Computed values

Formula  Symmetry  Case  Theory  Result
LiAlSnSe4  I-4  -  r²SCAN+rVV10  volume 26 Å³ per atom
Ba2Pt  Cmcm  (010) surface  PBE  work function 2.3 eV
KLi₃SiO₄  I4₁/a  -  r2SCAN  volume 11 Å³ per atom
Li2Ca2O3  R-3m  -  r2SCAN  depth of the self-trapped hole's level 1.47 eV; hole self-trapping energy 0.43 eV